Simulation summary

Within GGA-PBEsol, intermetallic HfTaWSn (space group Pm) is found to have an atomic volume of 19 Å³ per atom. Sn3Ge2S5Se5 (space group Cm) was studied in SevenNet-l3i5+D3(BJ) (machine-learned potential), where its atomic volume equals 23 Å³ per atom. titanium aluminum tin carbide (Ti4AlSnC2) (space group P-6m2) was studied in r2SCAN meta-GGA, where its atomic volume equals 14 Å³ per atom. SnSr6GeO2 (space group Imm2) was studied in DFT-LDA, where its atomic volume equals 25 Å³ per atom.